| Crystal | Space group | Case | Functional | Remark | Result | expt. |
|---|---|---|---|---|---|---|
| chalcopyrite GeP2Zn | I-42d | - | DD-r²SCANH | - | calculated largest gap near E_F 1.923 eV; calculated ε(lowest unoccupied) − ε(highest occupied) 1.923 eV | band gap 2.2 eV (chalcopyrite, 0 K, direct) |
| C4HgN4S4Zn | P1 | neutral N vacancy defect, 28 atoms per supercell | GW (G0W0@r²SCAN) | doubtful | calculated largest gap near E_F 2.026 eV | - |
| Al2CdO6Sn | R3 | neutral Al vacancy defect (site 1 of 2), 40 atoms per supercell | HSE06 | - | calculated largest gap near E_F 1.995 eV; calculated ε(lowest unoccupied) − ε(highest occupied) 1.262 eV; total magnetization of the cell 3 μ_B; maximum spin magnetic moment on a single atom 0.575 μ_B | - |
| Ca3MnNiO6 | R-3c | neutral Mn vacancy, 44-atom cell | PBEsol | not the ground state; doubtful: the moment doesn't fit the electron count, so bands are partly filled on this k-mesh | calculated largest gap near E_F 0.514 eV; calculated ε(lowest unoccupied) − ε(highest occupied) 0.000 eV | - |
| ordered Sc0.25Al0.75N | P3m1 | - | HSE06 | - | calculated largest gap near E_F 4.055 eV; calculated ε(lowest unoccupied) − ε(highest occupied) 4.055 eV | - |
| ordered GaP0.625Sb0.375 | Pm | neutral antisite P on the Ga sublattice (site 7 of 8), 32 atoms per supercell | HSE06 | - | calculated largest gap near E_F 0.796 eV; calculated ε(lowest unoccupied) − ε(highest occupied) 0.796 eV | - |
| LaAgGeTe3 | P21/m | Sb substituting for Te (next to 3 Ge and 2 La), 1 in 12 | HSEsol | - | calculated largest gap near E_F 0.579 eV; calculated ε(lowest unoccupied) − ε(highest occupied) 0.063 eV; total magnetization of the cell 1 μ_B; maximum spin magnetic moment on a single atom 0.229 μ_B | - |
| AsCl5Fr2 | I4mm | Te on the Cl site (site 2 of 2), substitution level 1/20 | r2SCAN | - | calculated largest gap near E_F 2.070 eV; calculated ε(lowest unoccupied) − ε(highest occupied) 0.787 eV | - |
| As6BaSr8 | R-3 | - | HSE06 | - | calculated largest gap near E_F 1.079 eV; calculated ε(lowest unoccupied) − ε(highest occupied) 1.079 eV | - |
| CdAl4P4Se | R3m | - | DD-r²SCANH | - | calculated largest gap near E_F 2.579 eV; calculated ε(lowest unoccupied) − ε(highest occupied) 2.579 eV | - |
| PtS6Zr2 | P-3m1 | - | HSE06+D3(BJ) | - | calculated largest gap near E_F 1.204 eV; calculated ε(lowest unoccupied) − ε(highest occupied) 1.204 eV | - |
| CdS3Zn2 | R3m | Hg on the Zn site (site 1 of 2), substitution level 1/8 | B1WC | - | calculated largest gap near E_F 2.305 eV; calculated ε(lowest unoccupied) − ε(highest occupied) 2.305 eV | - |
| Cs2Sr2AsBi | P4mm | neutral As vacancy, 24-atom cell | HISS | - | calculated largest gap near E_F 0.815 eV; total magnetization of the cell 1 μ_B; maximum spin magnetic moment on a single atom 0.052 μ_B | - |
| Cd4HgS2Se3 | Cm | neutral Se vacancy defect (next to 3 Cd and 1 Hg), 30 atoms per supercell | HSE06 | - | calculated largest gap near E_F 0.909 eV; calculated ε(lowest unoccupied) − ε(highest occupied) 0.909 eV | - |
| Ba2HfSe4 | P2_1/m | neutral Hf vacancy defect, 28 atoms per supercell | r2SCAN | - | calculated largest gap near E_F 1.464 eV; calculated ε(lowest unoccupied) − ε(highest occupied) 1.464 eV | - |
| AgCaF3 | R3c | neutral interstitial Cu atom, 30 atoms per supercell | SG4 | - | calculated largest gap near E_F 1.297 eV; calculated ε(lowest unoccupied) − ε(highest occupied) 0.000 eV | - |
| BSSe | P-1 | neutral interstitial Li atom, 36 atoms per supercell | HSE06+D3(BJ) | - | calculated largest gap near E_F 1.474 eV; calculated ε(lowest unoccupied) − ε(highest occupied) 1.474 eV; total magnetization of the cell 1 μ_B; maximum spin magnetic moment on a single atom 0.209 μ_B | - |
| filled skutterudite Fe4P12Th | - | - | r²SCANh | - | calculated largest gap near E_F 1.170 eV; calculated ε(lowest unoccupied) − ε(highest occupied) 1.170 eV | - |
| Mg2TiO4 | P4122 | Fe substituting for Ti, 1 in 4 | M06-2X | doubtful | calculated largest gap near E_F 5.727 eV | - |
| BaCl2O6 | Fdd2 | - | B3PW91 | - | calculated largest gap near E_F 7.606 eV; calculated ε(lowest unoccupied) − ε(highest occupied) 7.606 eV | - |
| SrCuO6I | P312 | - | PBEsol | doubtful: two programs disagree under PBEsol | calculated largest gap near E_F 1.000 eV; calculated ε(lowest unoccupied) − ε(highest occupied) 0.450 eV | - |
| CuInMg2Se4 | Cm | neutral Se vacancy defect (next to 1 In and 3 Mg), 32 atoms per supercell | HSEsol | doubtful | calculated largest gap near E_F 0.806 eV | - |
| Hf2MoO6 | P-1 | Fe substituting for Mo, 1 in 4 | HISS | doubtful | calculated largest gap near E_F 2.434 eV; calculated ε(lowest unoccupied) − ε(highest occupied) 2.434 eV; total magnetization of the cell 8 μ_B; maximum spin magnetic moment on a single atom 3.593 μ_B | - |
| AlN6Sc5 | Cmmm | neutral interstitial Li atom, 24 atoms per supercell | HSE06 | - | calculated largest gap near E_F 1.161 eV; calculated ε(lowest unoccupied) − ε(highest occupied) 0.000 eV | - |
| CdCl6MnNa2 | R3 | neutral Na vacancy defect (site 1 of 2), 30 atoms per supercell | HSE06 | - | calculated largest gap near E_F 3.553 eV; calculated ε(lowest unoccupied) − ε(highest occupied) 0.000 eV; total magnetization of the cell 14 μ_B; maximum spin magnetic moment on a single atom 4.566 μ_B | - |
| CsKMgPb | P2_1/m | - | HSE06 | - | calculated largest gap near E_F 0.398 eV; calculated ε(lowest unoccupied) − ε(highest occupied) 0.398 eV | - |
| MnS2O6F2 | P-3 | neutral F vacancy, 33-atom cell | r2SCAN | - | calculated largest gap near E_F 2.871 eV; calculated ε(lowest unoccupied) − ε(highest occupied) 1.038 eV | - |
| Cl6CsIn2Y | R3 | - | r2SCAN | - | calculated largest gap near E_F 3.851 eV; calculated ε(lowest unoccupied) − ε(highest occupied) 3.851 eV | - |
| Pb3S4Sn | R-3m | neutral Sn vacancy defect, 32 atoms per supercell | HSE06 | - | calculated largest gap near E_F 0.312 eV; calculated ε(lowest unoccupied) − ε(highest occupied) 0.000 eV | - |
| CoO6Sc2Sn | R3 | neutral O vacancy defect (site 2 of 2), 40 atoms per supercell | HISS | - | calculated largest gap near E_F 3.432 eV; calculated ε(lowest unoccupied) − ε(highest occupied) 3.432 eV; total magnetization of the cell 12 μ_B; maximum spin magnetic moment on a single atom 2.708 μ_B | - |
| stannite Cu2HgGeTe4 | I-42m | Zn substituting for Hg, 1 in 4 | HSE06 | - | calculated largest gap near E_F 0.289 eV; calculated ε(lowest unoccupied) − ε(highest occupied) 0.289 eV | - |
| thortveitite-type O7Si2Y2 | - | Mo on the Si site, substitution level 1/6 | B1WC | doubtful | calculated largest gap near E_F 2.978 eV | - |